Calculated properties

r2SCAN gives Ta₄Nb₃(0001) surface (R3̄m) (6.6 Å slab) a vacuum work function of 3.8 eV.
HSE06 predicts that Sb substituting for P (next to 4 In) in InGaPAs (P-4m2) (1 in 8) has a computed largest gap near EF of 1.038 eV and a computed E_LUMO − E_HOMO of 1.038 eV.
PBEsol+D3(BJ) predicts that AgCuAl₂Te₄(100) surface (I4̄2m) (12.1 Å slab) (remark: doubtful: it includes the strain energy of another functional's geometry) has a specific surface energy of 1.2 J m-2.
PBEsol predicts that AgF₂(010) surface (Pbcn) (15.9 Å slab) has a specific surface energy of 0.8 J m-2.
r2SCAN gives CaAl₂B₂O₇ (R3̄c) an atomic volume of 13 Å³ per atom.
PBEsol gives a slab cut parallel to the (100) plane of Mg₄CuZn (thickness ~13 Å, Ca replacing the outermost Mg atoms) an average nearest-neighbour interatomic distance of 2.696 Å, an out-of-plane distance between the outermost atoms of 13.13 Å and a dNN between a substituted site and the rest of the film of 2.837 Å.
PET-OMat-S (machine-learned potential) predicts that TaNb4Si3 (I4/mcm) has a lowest zone-centre optic mode frequency (negative when imaginary) of 106.9 cm⁻¹.
PBEsol gives Pt-site Au (Au_Pt) (next to 3 Ni and 9 Pt) in Co₂Pt₃Ni₂ (R3m) (Au doping level: 16.7%) an average DOS within approximately ±0.4 eV of the Fermi level of 1.237 states/eV per atom, a degree of spin polarisation around EF of -58.08 %, a total spin magnetic moment of the cell of 11.35 Bohr magnetons and a maximum local spin moment of 1.890 Bohr magnetons.
PBEsol predicts that Hf₄InC₂Sb(112̄0) surface (P6̄m2) (5.0 Å slab) has a vacuum work function of 3.9 eV.
PBEsol predicts that Ti-site Bi (Bi_Ti) in C54 TiSi₂ (1-in-12 replacement) has an average DOS within approximately ±0.4 eV of the Fermi level of 0.399 states/eV per atom.
PBEsol gives YRh₂PdGa₄(112̄0) surface (R3̄m) (6.3 Å slab) an average DOS within approximately ±0.2 eV of the Fermi level of 0.562 states/eV per atom.
PBEsol gives Ca₂Pd₆Si (R3̄m) an average DOS within approximately ±0.4 eV of the Fermi level of 0.242 states/eV per atom.
HSE06 predicts that Mo₄SSeTe₆ (P1) has a computed largest gap near EF of 0.775 eV and a computed E_LUMO − E_HOMO of 0.775 eV.
LDA gives a freestanding sheet of Sb₂SSe₂ (R3̄m) (1 monolayer) a CBM depth below vacuum of 5.2 eV.
r2SCAN gives In₃AlAs₄(112̄0) surface (P3m1) (8.4 Å slab) an ionization energy of 5.4 eV.
r2SCAN gives a neutral Sr antisite on the Mg site (Sr_Mg) in SrCa₃Mg₄ (P4/mmm) (32-atom cell, μi = μi(pure element)) a ΔEf of 0.7 eV.
PBEsol predicts that C-site Ge (Ge_C) (site 3 of 3) in Ta₆C₃N (R3) (1-in-12 replacement) has a substitution energy E_sub of 4.3 eV.
LAK predicts that ZrSnS₄ (Pmc2₁) (remark: doubtful: it includes the strain energy of another functional's geometry) has an enthalpy of formation of -1.1 eV/atom.
rMS-RPBEl predicts that B2 FeSi(110) surface (13.5 Å slab) has a vacuum work function of 4.8 eV.
HSE06+D3(BJ) gives S-site Cl (Cl_S) (site 4 of 4) in PbZnS₂ (P3m1) (1-in-16 replacement) (remark: doubtful: it includes the strain energy of another functional's geometry) a substitution energy E_sub of 0.3 eV.
rev-vdW-DF2 predicts that BaAsF(010) surface (C2/m) (4.5 Å slab) has a vacuum work function of 2.9 eV.
MGGAC gives a neutral missing K atom (V_K) in K₂MgSnTe₄ (I4̄2m) (simulation box of 32 atoms) a computed largest gap near EF of 1.821 eV and a computed E_LUMO − E_HOMO of 0.000 eV.
PBEsol predicts that Sc₄GeS₃ (I4/mmm) has an elastic stiffness constant C33 of 238.3 GPa, an elastic stiffness constant C44 of 45.89 GPa, a ν (Hill average) of 0.236, a polycrystalline longitudinal sound velocity of 6.789 km s⁻¹, a transverse elastic wave velocity in the polycrystal of 3.988 km s⁻¹ and a Debye temperature derived from elastic moduli of 503.6 K.
Hartree-Fock predicts that Ca3MgC6 (Pm) has a B0 of 65 GPa.